Simulation summary

The reaction O-H* + InMe3 → O-InMe2* + CH4 (first ligand exchange) on AlN(10-10), outermost Al atoms each bonded to one OH, outermost N atoms each bonded to one H (periodic surface cell, 0.93 nm²) was studied in transition-state theory on rev-vdW-DF2//r2SCAN+rVV10 (remark: r2SCAN+rVV10 missed its lab check on barriers), where its log10 of the rate of crossing the barrier in s⁻¹ (from the gas at 1 Torr, per free site, 100 °C) equals 2.3, its log10 of the rate of crossing the barrier in s⁻¹ (from the gas at 1 Torr, per free site, 200 °C) equals 1.7, its log10 of the rate of crossing the barrier in s⁻¹ (from the gas at 1 Torr, per free site, 300 °C) equals 1.3, its log10 of the rate of crossing the barrier in s⁻¹ (from the gas at 1 Torr, per free site, 400 °C) equals 1.0, its log10 of the rate constant of crossing the barrier in s⁻¹ (from the adsorbed state, 100 °C) equals 6.4 and its log10 of the rate constant of crossing the barrier in s⁻¹ (from the adsorbed state, 200 °C) equals 7.7. Within transition-state theory on RPBE//r2SCAN+rVV10, the reaction N-Zr(NEtMe)3* + NH3 → N-Zr(NH2)(NEtMe)2* + HNEtMe (co-reactant's ligand exchange; following N-H* + Zr(NEtMe)4 → N-Zr(NEtMe)3* + HNEtMe; the grafted Zr is bonded to one NH and one NH2 of the surface) on β-Si$_3$N$_4$ (0001) surface with NH$_2$ and NH densities of 6.0 and 6.0 nm⁻², respectively (periodic surface cell, 1.50 nm²) (remark: r2SCAN+rVV10 missed its lab check on barriers) is found to have a log10 of the rate of crossing the barrier in s⁻¹ (from the gas at 1 Torr, per free site, 100 °C) of -3.2, a log10 of the rate of crossing the barrier in s⁻¹ (from the gas at 1 Torr, per free site, 200 °C) of -2.0, a log10 of the rate of crossing the barrier in s⁻¹ (from the gas at 1 Torr, per free site, 300 °C) of -1.2, a log10 of the rate of crossing the barrier in s⁻¹ (from the gas at 1 Torr, per free site, 400 °C) of -0.6, a log10 of the rate constant of crossing the barrier in s⁻¹ (from the adsorbed state, 100 °C) of 3.6 and a log10 of the rate constant of crossing the barrier in s⁻¹ (from the adsorbed state, 200 °C) of 5.5. Within transition-state theory on rev-vdW-DF2//r2SCAN+rVV10, the etch step CH2F2(g) → CH2F (on 1 As) + F (on 1 Ga) (CH2F2 breaking its C-F bond) on bare GaAs(110) (1.35 nm² cell) (remark: not checked against measurements) is found to have a log10 of the rate of crossing the barrier in s⁻¹ (from the gas at 1 Torr, per free site, 25 °C) of -8.3, a log10 of the rate of crossing the barrier in s⁻¹ (from the gas at 1 Torr, per free site, 250 °C) of -4.0, a log10 of the rate of crossing the barrier in s⁻¹ (from the gas at 1 Torr, per free site, 600 °C) of -1.5, a log10 of the rate constant of crossing the barrier in s⁻¹ (from the adsorbed state, 25 °C) of -1.8, a log10 of the rate constant of crossing the barrier in s⁻¹ (from the adsorbed state, 250 °C) of 4.0 and a log10 of the rate constant of crossing the barrier in s⁻¹ (from the adsorbed state, 600 °C) of 7.2. Within transition-state theory on r2SCAN+rVV10, the etch step (*Si)(*SiH)2Si• + CHF3(g) → (*Si)(*SiH)2SiF + CHF2(g) (the dangling bond taking F from CHF3) on H-Si(110) surface with each top Si atom singly terminated (supercell cross-section 1.25 nm²) (remark: this method missed its lab check on barriers; semilocal DFT tends to lower or remove radicals' barriers) is found to have a log10 of the rate of crossing the barrier in s⁻¹ (from the gas at 1 Torr, per free site, 25 °C) of -13.3, a log10 of the rate of crossing the barrier in s⁻¹ (from the gas at 1 Torr, per free site, 250 °C) of -6.2, a log10 of the rate of crossing the barrier in s⁻¹ (from the gas at 1 Torr, per free site, 600 °C) of -2.2, a log10 of the rate constant of crossing the barrier in s⁻¹ (from the adsorbed state, 25 °C) of -5.5 and a log10 of the rate constant of crossing the barrier in s⁻¹ (from the adsorbed state, 250 °C) of 2.5. Within transition-state theory on rev-vdW-DF2//r2SCAN+rVV10, the reaction O-SbI2* + H2O → O-SbI(OH)* + HI (co-reactant's ligand exchange; following O-H* + SbI3 → O-SbI2* + HI; the grafted Sb is bonded to one O of the surface) on α-cristobalite SiO2(101) with 4.9 single silanols per nm² (1.63 nm² cell) (remark: r2SCAN+rVV10 missed its lab check on barriers; a lower path may exist; the products lie above the transition state) is found to have a log10 of the rate of crossing the barrier in s⁻¹ (from the gas at 1 Torr, per free site, 100 °C) of -2.8, a log10 of the rate of crossing the barrier in s⁻¹ (from the gas at 1 Torr, per free site, 200 °C) of -2.0, a log10 of the rate of crossing the barrier in s⁻¹ (from the gas at 1 Torr, per free site, 300 °C) of -1.4, a log10 of the rate of crossing the barrier in s⁻¹ (from the gas at 1 Torr, per free site, 400 °C) of -1.0, a log10 of the rate constant of crossing the barrier in s⁻¹ (from the adsorbed state, 100 °C) of -0.3 and a log10 of the rate constant of crossing the barrier in s⁻¹ (from the adsorbed state, 200 °C) of 2.2. The reaction O-H* + ZnMe2 → O-ZnMe* + CH4 (first ligand exchange) on hydroxylated monoclinic HfO2(-111), with 2.3 terminal OH and 2.3 bridging OH per nm² (1.31 nm² cell) was studied in transition-state theory on HSE06-D3(BJ)//r2SCAN+rVV10 (remark: r2SCAN+rVV10 missed its lab check on barriers; the reference surface relaxed to a lower form), where its log10 of the rate of crossing the barrier in s⁻¹ (from the gas at 1 Torr, per free site, 400 °C) equals 4.3, its log10 of the rate constant of crossing the barrier in s⁻¹ (from the adsorbed state, 100 °C) equals 0.9, its log10 of the rate constant of crossing the barrier in s⁻¹ (from the adsorbed state, 200 °C) equals 3.6, its log10 of the rate constant of crossing the barrier in s⁻¹ (from the adsorbed state, 300 °C) equals 5.4 and its log10 of the rate constant of crossing the barrier in s⁻¹ (from the adsorbed state, 400 °C) equals 6.6. Within transition-state theory on r2SCAN+rVV10, the etch step Cl2(g) → Cl (held as an anion, near the surface but with no covalent bond to it) + Cl (on a further Ge and a further Si), with the surface's Ge-Si parted (the first reaction of Cl2 near the Si-Ge back bond of (*Ge)2(*GeCl)SiCl) on Si0.5Ge0.5(100)-(2×1), with one Cl on each dimer atom (near the site: one Ge that starts bonded to Si at 2.38, Ge at 2.44, Ge at 2.44 and Ge at 2.45 Å, 1.22 nm² cell) (remark: this method missed its lab check on barriers; another bond may react more easily; one random arrangement of the alloy) is found to have a log10 of the rate of crossing the barrier in s⁻¹ (from the gas at 1 Torr, per free site, 25 °C) of -4.0, a log10 of the rate of crossing the barrier in s⁻¹ (from the gas at 1 Torr, per free site, 250 °C) of -1.3, a log10 of the rate of crossing the barrier in s⁻¹ (from the gas at 1 Torr, per free site, 600 °C) of 0.3, a log10 of the rate constant of crossing the barrier in s⁻¹ (from the adsorbed state, 25 °C) of 2.5 and a log10 of the rate constant of crossing the barrier in s⁻¹ (from the adsorbed state, 250 °C) of 6.4. Within transition-state theory on r2SCAN+rVV10, the etch step (*Ge)Ge(OH)3 + H2O(g) → *GeH + Ge(OH)4(g) (H2O breaking the last Ge-Ge back bond) on H-Ge(111) surface with each top Ge atom singly terminated (supercell cross-section 1.25 nm²) (remark: this method missed its lab check on barriers) is found to have a log10 of the rate of crossing the barrier in s⁻¹ (from the gas at 1 Torr, per free site, 25 °C) of -19.6, a log10 of the rate of crossing the barrier in s⁻¹ (from the gas at 1 Torr, per free site, 250 °C) of -10.4, a log10 of the rate of crossing the barrier in s⁻¹ (from the gas at 1 Torr, per free site, 600 °C) of -5.4, a log10 of the rate constant of crossing the barrier in s⁻¹ (from the adsorbed state, 25 °C) of -16.8, a log10 of the rate constant of crossing the barrier in s⁻¹ (from the adsorbed state, 250 °C) of -4.4 and a log10 of the rate constant of crossing the barrier in s⁻¹ (from the adsorbed state, 600 °C) of 2.2.